1. gallium zinc oxide (amorphous, 1 Ga per 5 Zn), Zn atom (bonded to 4 O at 1.98 to 2.08 Å), quenched, defect-free, sample ID 6: r2SCAN with semicore states (remark: such values missed their lab check; a learned potential made the glass) ⁶⁷Zn quadrupolar coupling constant C_Q -14.4 MHz
2. amorphous mixed oxide of indium, gallium and zinc in the atomic proportions 1:1:4, Zn atom (bonded to 4 O; 2.00 Å from the defect) at an O vacancy (charge +2; the missing O was bonded to 1 In and 3 Zn; nearest metals Zn at 1.8 Å, Zn at 2.0 Å, Zn at 2.2 Å, In at 2.4 Å and Ga at 3.5 Å): LAK on r2SCAN geometries (remark: such values missed their lab check; a learned potential made the glass) ⁶⁷Zn quadrupolar coupling constant C_Q -26.3 MHz
3. indium zinc oxide (amorphous, 1 In per 3 Zn), Zn atom (bonded to 4 O at 1.92 to 2.06 Å), quenched, defect-free, sample ID 7: r2SCAN with semicore states (remark: such values missed their lab check; a learned potential made the glass) ⁶⁷Zn quadrupolar coupling constant C_Q -20.1 MHz
4. amorphous Ga-Zn oxide (Ga:Zn = 1:2), Zn atom (bonded to 3 O; to 4 O without the defect; 1.89 Å from the defect) at an O vacancy holding one H (charge -1; as H on metal; the missing O was bonded to 1 Ga and 3 Zn; nearest metals Zn at 1.8 Å, Zn at 1.9 Å, Zn at 1.9 Å, Ga at 2.3 Å and Zn at 3.2 Å): LAK on r2SCAN geometries (remark: such values missed their lab check; a learned potential made the glass; metals trap two of the electrons, and in HSE06 such forms are almost never as stable as charge +1) ⁶⁷Zn quadrupolar coupling constant C_Q 15.2 MHz
5. low-density non-crystalline InGaZnO4 (mass density 5.24 g/cm³), Zn atom (bonded to 4 O; 3.55 Å from the defect) at an O vacancy with one H 2.6 Å away (charge -1; as H on metal; the missing O was bonded to 2 In and 2 Zn; the metals nearest to the vacant site are In at 1.6 Å, In at 2.0 Å, Zn at 2.2 Å, Zn at 2.3 Å and Ga at 3.4 Å): HSE06 on r2SCAN geometries (remark: such values missed their lab check; a learned potential made the glass; metals trap two of the electrons, and in HSE06 such forms are almost never as stable as charge +1) ⁶⁷Zn quadrupolar coupling constant C_Q -39.5 MHz
6. amorphous mixed oxide of indium, gallium and zinc in the atomic proportions 1:1:2, Zn atom (bonded to 4 O at 1.95 to 2.05 Å), quenched, defect-free, sample ID 7: r2SCAN with semicore states (remark: such values missed their lab check; a learned potential made the glass) ⁶⁷Zn quadrupolar coupling constant C_Q 22.5 MHz
7. indium zinc oxide (amorphous, 1 In per 2 Zn), Zn atom (bonded to 4 O; 3.44 Å from the defect) at interstitial H (charge -1; as a hydroxyl; nearest metals Zn at 2.3 Å, Zn at 2.4 Å, In at 2.8 Å, Zn at 3.0 Å and In at 3.0 Å): r2SCAN meta-GGA (remark: such values missed their lab check; a learned potential made the glass; it may ionize in a larger cell; metals trap two of the electrons, and in HSE06 such forms are almost never as stable as charge +1) ⁶⁷Zn quadrupolar coupling constant C_Q 23.4 MHz, EFG asymmetry parameter η 0.85
8. amorphous mixed oxide of indium, gallium and zinc in the atomic proportions 2:1:3, Zn atom (bonded to 4 O and 1 H; to 4 O without the defect; 1.73 Å from the defect) at interstitial H (charge -1; as H on metal; nearest metals Zn at 1.6 Å, Zn at 1.7 Å, Ga at 2.5 Å, Zn at 2.5 Å and Ga at 3.0 Å): LAK on r2SCAN geometries (remark: such values missed their lab check; a learned potential made the glass; usually not the lowest form at this charge) ⁶⁷Zn quadrupolar coupling constant C_Q -19.9 MHz
9. amorphous In-Ga-Zn oxide (In:Ga:Zn = 3:1:1), Zn atom (bonded to 5 O at 1.98 to 2.17 Å), defect-free, quenched sample 7: LAK on r2SCAN geometries (remark: such values missed their lab check; a learned potential made the glass) ⁶⁷Zn quadrupolar coupling constant C_Q 23.7 MHz
10. indium zinc oxide (amorphous, 5 In per 1 Zn), Zn atom (bonded to 5 O; 3.37 Å from the defect) at an O vacancy holding one H (charge -1; as H on metal; the missing O was bonded to 4 In; nearest metals In at 1.7 Å, In at 2.4 Å, In at 2.4 Å, In at 2.8 Å and Zn at 3.4 Å): LAK on r2SCAN geometries (remark: such values missed their lab check; a learned potential made the glass; metals trap two of the electrons, and in HSE06 such forms are almost never as stable as charge +1) ⁶⁷Zn quadrupolar coupling constant C_Q -29.1 MHz
11. amorphous mixed oxide of indium, gallium and zinc in the atomic proportions 5:1:6, Zn atom (bonded to 4 O; 2.92 Å from the defect) at interstitial H (charge -1; as a hydroxyl; nearest metals Zn at 2.4 Å, In at 2.4 Å, Zn at 2.4 Å, In at 2.5 Å and Zn at 2.9 Å): HSE06 on r2SCAN geometries (remark: such values missed their lab check; a learned potential made the glass; the structure isn't a minimum in HSE06; it may ionize in a larger cell; metals trap two of the electrons, and in HSE06 such forms are almost never as stable as charge +1) ⁶⁷Zn quadrupolar coupling constant C_Q -16.7 MHz
12. amorphous mixed oxide of indium, gallium and zinc in the atomic proportions 1:3:6, Zn atom (bonded to 4 O at 1.86 to 2.25 Å), quenched, defect-free, sample ID 8: LAK on r2SCAN geometries (remark: such values missed their lab check; a learned potential made the glass; the sign means little, as η is near 1) ⁶⁷Zn quadrupolar coupling constant C_Q 34.9 MHz
13. amorphous mixed oxide of indium, gallium and zinc in the atomic proportions 1:4:1, Zn atom (bonded to 4 O at 1.90 to 2.00 Å), quenched, defect-free, sample ID 6: r2SCAN with semicore states (remark: such values missed their lab check; a learned potential made the glass) ⁶⁷Zn quadrupolar coupling constant C_Q -13.8 MHz
14. amorphous mixed oxide of indium, gallium and zinc in the atomic proportions 4:1:1, Zn atom (bonded to 4 O; to 5 O without the defect; 3.56 Å from the defect) at two interstitial H from a split H2 (charge 0; as one H on metal and a hydroxyl; the metals nearest to either H are In at 1.8 Å, In at 2.6 Å, In at 2.6 Å, In at 2.6 Å and In at 2.7 Å): r2SCAN meta-GGA (remark: such values missed their lab check; a learned potential made the glass) ⁶⁷Zn quadrupolar coupling constant C_Q 51.3 MHz, EFG asymmetry parameter η 0.39
15. indium zinc oxide (amorphous, 1 In per 5 Zn), Zn atom (bonded to 4 O; 2.76 Å from the defect) at interstitial H (charge -1; as a hydroxyl; nearest metals Zn at 2.4 Å, Zn at 2.5 Å, Zn at 2.7 Å, Zn at 2.8 Å and In at 2.8 Å): LAK on r2SCAN geometries (remark: such values missed their lab check; a learned potential made the glass; it may ionize in a larger cell; metals trap two of the electrons, and in HSE06 such forms are almost never as stable as charge +1; includes a lasting rearrangement of the glass) ⁶⁷Zn quadrupolar coupling constant C_Q -26.2 MHz
16. amorphous mixed oxide of indium, gallium and zinc in the atomic proportions 2:1:2, Zn atom (bonded to 4 O; 3.50 Å from the defect) at an O vacancy holding one H (charge -1; as H on metal; the missing O was bonded to 1 In, 1 Ga and 1 Zn; nearest metals Ga at 1.5 Å, Zn at 1.9 Å, In at 2.0 Å, Zn at 3.4 Å and Zn at 3.7 Å): LAK on r2SCAN geometries (remark: such values missed their lab check; a learned potential made the glass; it may ionize in a larger cell; metals trap two of the electrons, and in HSE06 such forms are almost never as stable as charge +1) ⁶⁷Zn quadrupolar coupling constant C_Q -16.4 MHz
17. amorphous mixed oxide of indium, gallium and zinc in the atomic proportions 1:2:1, Zn atom (bonded to 4 O and 1 H; to 4 O without the defect; 1.99 Å from the defect) at an O vacancy holding one H (charge +1; as H on metal; the missing O was bonded to 2 Ga and 1 Zn; nearest metals Ga at 1.7 Å, Zn at 2.2 Å, Ga at 2.9 Å, Ga at 3.0 Å and Zn at 3.3 Å): HSE06 on r2SCAN geometries (remark: such values missed their lab check; a learned potential made the glass; includes a lasting rearrangement of the glass) ⁶⁷Zn quadrupolar coupling constant C_Q -27.1 MHz
18. gallium zinc oxide (amorphous, 1 Ga per 1 Zn), Zn atom (bonded to 4 O; 3.84 Å from the defect) at an O vacancy holding one H (charge -1; as H on metal; the missing O was bonded to 2 Ga and 1 Zn; nearest metals Ga at 1.4 Å, Ga at 2.0 Å, Zn at 2.0 Å, Ga at 3.3 Å and Ga at 3.5 Å): HSE06 on r2SCAN geometries (remark: such values missed their lab check; a learned potential made the glass; metals trap two of the electrons; includes a lasting rearrangement of the glass) ⁶⁷Zn quadrupolar coupling constant C_Q 27.6 MHz
19. amorphous mixed oxide of indium, gallium and zinc in the atomic proportions 2:3:1, Zn atom (bonded to 4 O; 3.89 Å from the defect) at an O vacancy (charge +2; the missing O was bonded to 1 In and 2 Ga; nearest metals Ga at 2.0 Å, In at 2.0 Å, Ga at 3.0 Å, Ga at 3.1 Å and Ga at 3.5 Å): HSE06 on r2SCAN geometries (remark: such values missed their lab check; a learned potential made the glass) ⁶⁷Zn quadrupolar coupling constant C_Q 24.9 MHz
20. gallium zinc oxide (amorphous, 2 Ga per 1 Zn), Zn atom (bonded to 4 O; 3.71 Å from the defect) at an O vacancy (charge +2; the missing O was bonded to 2 Ga and 1 Zn; nearest metals Zn at 2.6 Å, Zn at 3.0 Å, Ga at 3.1 Å, Ga at 3.2 Å and Ga at 3.6 Å): r2SCAN meta-GGA (remark: such values missed their lab check; a learned potential made the glass; the sign means little, as η is near 1) ⁶⁷Zn quadrupolar coupling constant C_Q -12.1 MHz, EFG asymmetry parameter η 0.91
21. indium zinc oxide (amorphous, 2 In per 1 Zn), Zn atom (bonded to 5 O; 3.82 Å from the defect) at interstitial H (charge -1; as a hydroxyl; nearest metals In at 2.4 Å, In at 2.5 Å, In at 2.6 Å, Zn at 2.6 Å and In at 2.9 Å): r2SCAN meta-GGA (remark: such values missed their lab check; a learned potential made the glass; the structure isn't a minimum in HSE06; it may ionize in a larger cell; metals trap two of the electrons, and in HSE06 such forms are almost never as stable as charge +1; includes a lasting rearrangement of the glass) ⁶⁷Zn quadrupolar coupling constant C_Q 27.2 MHz, EFG asymmetry parameter η 0.34
22. amorphous mixed oxide of indium, gallium and zinc in the atomic proportions 10:1:1, Zn atom (bonded to 5 O; to 4 O without the defect; 2.74 Å from the defect) at interstitial H (charge -1; as a hydroxyl; nearest metals Ga at 2.7 Å, Zn at 2.7 Å, In at 2.8 Å, In at 3.0 Å and In at 3.2 Å): HSE06 on r2SCAN geometries (remark: such values missed their lab check; a learned potential made the glass; it may ionize in a larger cell; metals trap two of the electrons, and in HSE06 such forms are almost never as stable as charge +1; includes a lasting rearrangement of the glass) ⁶⁷Zn quadrupolar coupling constant C_Q -31.3 MHz
23. gallium zinc oxide (amorphous, 5 Ga per 1 Zn), Zn atom (bonded to 5 O at 1.92 to 2.27 Å), quenched, defect-free, sample ID 7: LAK on r2SCAN geometries (remark: such values missed their lab check; a learned potential made the glass; the sign means little, as η is near 1) ⁶⁷Zn quadrupolar coupling constant C_Q 16.6 MHz
24. amorphous In-Zn oxide (In:Zn = 1:1), Zn atom (bonded to 4 O at 1.95 to 2.07 Å) (the lower in coupling of 2 such), defect-free, quenched sample 5: LAK on r2SCAN geometries (remark: such values missed their lab check; a learned potential made the glass) ⁶⁷Zn quadrupolar coupling constant C_Q -23.2 MHz